First-principles data

## iron bismuth fluoride (FeBi2F8) [C2/m], (110)-oriented surface, 11.5 Å thick film
r2SCAN meta-GGA results
ionization energy: 3.95 eV

## Al4GaP2Sb3(010) surface [Cm], 8.3 Å thick film
DFT (PBEsol) results
ionization energy: 5.08 eV

## intermetallic CsMgBi(100) surface [P4/nmm], 5.0 Å thick film
HSE06 hybrid DFT results
ionization energy: 2.80 eV

## roterbärite (BiCuPdSe3), (001)-oriented surface, 20.0 Å thick film
TM results
ionization energy: 4.95 eV